Simulation summary

At the HSE06@PBE level, a 2D sheet of InGaSSe (R3m) (2 layers thick) (remark: doubtful) shows a valence band maximum below the vacuum level of 6.59 eV.

According to r²SCAN+D3(BJ), a sheet of H4MgCdO4 (C2/m) (1 layer) has a valence band maximum below the vacuum level of 4.41 eV.